First-principles data

At the optB86b-vdW level, RbAuI4 (P2_1/c, No. 14) shows a formation energy of -0.6 eV per atom.

According to r2SCAN, K4CuNiS4 (P-1, No. 2) has a formation energy of -1.0 eV per atom.

At the r2SCAN level, CsH4F5 (Fdd2, No. 43) shows a formation energy of -2.0 eV per atom.

According to PBE, HfO2 (Pbcn, No. 60) has a formation energy of -3.4 eV per atom. Experiment gives HfO2 (monoclinic, P21/c) a formation enthalpy of -1144.7 kJ/mol (298 K).